First-principles data

Formula, System, Theory, Remark, Result
ionization of [Pt(OH)4(H2O)2] in water to its conjugate base [Pt(OH)5(H2O)]⁻ and H⁺, -, ωB97M-V/SMD//B3LYP-D4 with 12 explicit outer waters, this method missed its lab check; the method's mean absolute error on like measurements is 1.6 log units, pKa at 25 °C 5.1; standard Gibbs energy of reaction at 25 °C 29.3 kJ/mol
aqueous equilibrium [Cu(C3H2O4)(H2O)2]⁻ ⇌ [Cu(C3H2O4)(OH)]²⁻ + H2O + H⁺, "ligand, in any protonation state: malonate", r2SCAN-D4/SMD//B3LYP-D4 with no outer waters and a literature proton hydration energy, the same calculation in ωB97M-V/SMD missed its lab check; the method's mean absolute error on like measurements is 4.0 log units, pKa at 25 °C 9.1
aqueous-phase deprotonation [Ru(NH3)3(H2O)3]³⁺ → [Ru(NH3)3(OH)(H2O)2]²⁺ + H⁺, -, r2SCAN-D4/SMD//B3LYP-D4 with no outer waters and a literature proton hydration energy, the same calculation in ωB97M-V/SMD missed its lab check; the method's mean absolute error on like measurements is 4.0 log units, pKa at 25 °C -3.9
solution equilibrium C6H13NO4 ⇄ C6H12NO4⁻ + H⁺ (solvent: water), "ligand, in any protonation state: bicinate", ωB97M-V/C-PCM//B3LYP-D4 with no outer waters and a literature proton hydration energy, the same calculation in ωB97M-V/SMD missed its lab check, pKa at 25 °C 8.8
aqueous-phase deprotonation [Cr(C6H5N3)(H2O)5]³⁺ → [Cr(C6H5N3)(OH)(H2O)4]²⁺ + H⁺, "ligand, in any protonation state: benzotriazole", LC-ωPBE-D3(BJ)/SMD//B3LYP-D4 with no outer waters and a literature proton hydration energy, the same calculation in ωB97M-V/SMD missed its lab check; the method's mean absolute error on like measurements is 4.1 log units, pKa at 25 °C -2.3
the aqueous equilibrium [SbCl2(OH)(H2O)] ⇌ [SbCl2(OH)2]⁻ + H⁺, -, PBE0-D3(BJ)/SMD//B3LYP-D4 with 12 explicit outer waters, the same calculation in ωB97M-V/SMD missed its lab check; the method's mean absolute error on like measurements is 2.2 log units, pKa at 25 °C 0.9
aqueous equilibrium [RuF5(H2O)]²⁻ ⇌ [RuF5(OH)]³⁻ + H⁺, -, ωB97M-V/SMD//B3LYP-D4 with no outer waters and a literature proton hydration energy, this method missed its lab check; the method's mean absolute error on like measurements is 4.1 log units, pKa at 25 °C 13.2; standard Gibbs energy of reaction at 25 °C 75.2 kJ/mol
"dissociation of [Cu(C2H4NO2)(H2O)4]⁺ into [Cu(C2H4NO2)(OH)(H2O)2], H2O and H⁺ in water", "ligand, in any protonation state: glycinate", ωB97M-V/SMD//B3LYP-D4 with 12 explicit outer waters, this method missed its lab check; the method's mean absolute error on like measurements is 1.6 log units, pKa at 25 °C 6.2; standard Gibbs energy of reaction at 25 °C 35.4 kJ/mol
solution-phase equilibrium [Mn(HO2)(H2O)5]⁺ ⇄ [Mn(HO2)(OH)(H2O)4] + H⁺ (solvent: water), "ligand, in any protonation state: peroxide", ωB97M-V/SMD//B3LYP-D4 with 12 explicit outer waters, this method missed its lab check; the method's mean absolute error on like measurements is 1.6 log units, pKa at 25 °C 9.3; standard Gibbs energy of reaction at 25 °C 53.1 kJ/mol
the aqueous equilibrium H3PO2 ⇌ H2PO2⁻ + H⁺, "ligand, in any protonation state: hypophosphite", ωB97M-V/SMD//B3LYP-D4 with 12 explicit outer waters, the method's mean absolute error on like measurements is 1.1 log units, pKa at 25 °C 1.9; standard Gibbs energy of reaction at 25 °C 10.8 kJ/mol
ionization of [Sn(C3H4N2)(H2O)3]²⁺ in water to H⁺ and the conjugate base [Sn(C3H4N2)(OH)(H2O)2]⁺, "ligand, in any protonation state: pyrazole", r2SCAN-D4/SMD//B3LYP-D4 with 12 explicit outer waters, the same calculation in ωB97M-V/SMD missed its lab check; the method's mean absolute error on like measurements is 2.6 log units, pKa at 25 °C 0.2
solution-phase equilibrium [Ta(OH)4(H2O)2]⁺ ⇄ [TaO(OH)3(H2O)2] + H⁺ (solvent: water), -, DLPNO-CCSD(T)/CBS//B3LYP-D4 plus ωB97M-V/SMD solvation with no outer waters and a literature proton hydration energy, the same calculation in ωB97M-V/SMD missed its lab check; the method's mean absolute error on like measurements is 4.4 log units, pKa at 25 °C -0.6
ionization of [Hf(C6H5O7)(OH)(H2O)3] in water to its conjugate base [Hf(C6H5O7)(OH)2(H2O)2]⁻ and H⁺, "ligand, in any protonation state: citrate", PBE0-D3(BJ)/SMD//B3LYP-D4 with no outer waters and a literature proton hydration energy, the same calculation in ωB97M-V/SMD missed its lab check; the method's mean absolute error on like measurements is 4.1 log units, pKa at 25 °C 4.6
solution-phase equilibrium [NbO(OH)2(H2O)3]⁺ ⇄ [NbO(OH)3(H2O)2] + H⁺ (solvent: water), -, ωB97M-V/C-PCM//B3LYP-D4 with no outer waters and a literature proton hydration energy, the same calculation in ωB97M-V/SMD missed its lab check, pKa at 25 °C -4.2
the aqueous equilibrium [SnCl2(H2O)2] ⇌ [SnCl2(OH)]⁻ + H2O + H⁺, -, LC-ωPBE-D3(BJ)/SMD//B3LYP-D4 with no outer waters and a literature proton hydration energy, the same calculation in ωB97M-V/SMD missed its lab check; the method's mean absolute error on like measurements is 4.1 log units, pKa at 25 °C 3.9
Ti(OH)4(H2O)2(aq) = TiO(OH)3⁻ + 2 H2O + H⁺, -, ωB97M-V/SMD//B3LYP-D4 with 12 explicit outer waters, this method missed its lab check; the method's mean absolute error on like measurements is 1.6 log units, pKa at 25 °C 5.5; standard Gibbs energy of reaction at 25 °C 31.1 kJ/mol